DFT results

r2SCAN+rVV10 with HSE06 band edges run on PtSSe on PtTe2 finished: conduction band offset (top layer relative to the bottom layer) = 0.065 eV
r2SCAN+rVV10 run on Mg(0001) on V-ended V3Si(001) (A15 structure) finished: ideal work of separation (W_sep) = 2.07 J m-2, work of adhesion Wad (at most 2γ_metal) = 1.33 J m-2, Young's contact angle = 0 deg, interfacial distance = 1.71 Å
r2SCAN+rVV10 with dielectric-dependent hybrid r2SCAN band edges run on cubic CuBr(100)/cubic GaAs(100) junction, lattice match 2 (remark: not checked against measurements) finished: valence band offset (film relative to the substrate) = -0.25 eV, conduction band offset (film relative to the substrate) = 1.07 eV; vs measured: the interface of GaAs with CuBr: valence band offset = 0.85 eV (GaAs's edge is the higher, photoemission), conduction band offset = 0.74 eV (CuBr's edge is the higher, photoemission)
r2SCAN+rVV10 run on CuPd(110) deposited on SrF2(111) finished: interfacial distance = 2.31 Å
HSE06+SOC run on Si0.09375Ge0.90625/GaAs0.75P0.125Sb0.125 on Ge(110) (remark: this method failed a lab check: barrier for electrons) finished: conduction band offset (second layer relative to the first layer) = 0.070 eV
r2SCAN run on Ta/4H-SiC(0001) finished: interfacial energy = 0.94 J m-2
a dielectric-dependent hybrid+SOC run on LaGaO3/AgTaO3 on AgTaO3(001) (remark: this method failed a lab check: barrier for electrons) finished: conduction band offset (second layer relative to the first layer) = -1.735 eV
r2SCAN+rVV10 run on Ag(001) deposited on CaMoO4(001) (remark: this method failed a lab check: a work of adhesion's change between two substrates) finished: ideal work of separation (W_sep) = 0.50 J m-2, work of adhesion Wad (at most 2γ_metal) = 0.50 J m-2, Young's contact angle = 128 deg
r2SCAN run on ErSb/3C-SiC(100) finished: interfacial energy = 2.06 J m-2
r2SCAN+rVV10 with HSE06 band edges run on orthorhombic GeAsSe(001)/vacancy-ordered double perovskite Cs2ZrCl6(100) junction finished: valence band offset (film relative to the substrate) = 0.87 eV, conduction band offset (film relative to the substrate) = -1.77 eV
r2SCAN+rVV10 run on film of 4H SiC(11-20) on palmierite-type Ba3P2O8(0001) finished: separation work = 1.10 J m-2, shortest nearest-neighbor distance across the interface = 1.77 Å, interface dipole = 4.64 eV
HSE06 with r2SCAN's spin-orbit shift run on MoTeSe/GeSe van der Waals heterostructure finished: calculated bandgap of the bottom layer = 1.819 eV, calculated bandgap of the top layer = 1.592 eV
r2SCAN+rVV10 run on film of cubic GaAs(110) on tetragonal LaCuOS(102) finished: separation work = 0.89 J m-2, shortest nearest-neighbor distance across the interface = 1.93 Å, interface dipole = 1.14 eV
r2SCAN run on Ni3Si on F-terminated diamond(001) finished: interfacial energy = -2.18 J m-2
r2SCAN+rVV10 with HSE06 band edges run on Zr(10-10) contact to 1L-h-BN finished: n-type Schottky barrier = 1.67 eV, p-type Schottky barrier = 3.951 eV
r2SCAN+rVV10 run on film of cubic RuAl(100) on orthorhombic AlGaN2(010) [wurtzite (10-10)] (remark: this method failed a lab check: work of separation) finished: separation work = 3.02 J m-2
r2SCAN+rVV10 run on film of rhombohedral RbYS2(10-14) on hexagonal SrP(10-10) finished: separation work = 0.73 J m-2, shortest nearest-neighbor distance across the interface = 2.81 Å, interface dipole = -0.22 eV
r2SCAN with HSE06 band edges run on Ag3Si gate electrode on ZrO2 (remark: a learned potential made the glass; doubtful) finished: p-type Schottky barrier = 3.828 eV
r2SCAN+rVV10 run on film of fcc Pb(111) on rhombohedral YOF(0001) (remark: this method failed a lab check: work of separation) finished: separation work = 0.32 J m-2
r2SCAN+rVV10 run on P63/mmc CaIn2P2(0001) on Fm-3m CeO2(111) finished: separation work = 1.65 J m-2, shortest nearest-neighbor distance across the interface = 2.04 Å, interface dipole = -0.91 eV
r2SCAN+rVV10 with HSE06 band edges run on P63/mmc BN(0001) on P63mc KSnAs(10-10) finished: valence band offset (film relative to the substrate) = -3.74 eV, conduction band offset (film relative to the substrate) = 0.91 eV
r2SCAN+rVV10 with HSE06 band edges run on Pnma LaScO3(001) on Pm-3m SrZrO3(110) finished: valence band offset (film relative to the substrate) = 0.10 eV, conduction band offset (film relative to the substrate) = 1.09 eV
r2SCAN with HSE06 band edges run on Nb6C5/c-BN(110) (remark: this method failed its lab check) finished: n-type Schottky barrier = 3.07 eV, p-type Schottky barrier = 2.71 eV
r2SCAN with hybrid band edges run on amorphous Y0.7Ba0.3O1.35 on GaN (remark: a learned potential made the glass; this method failed a lab check: barrier for electrons) finished: conduction band offset (insulator relative to the semiconductor) = 1.398 eV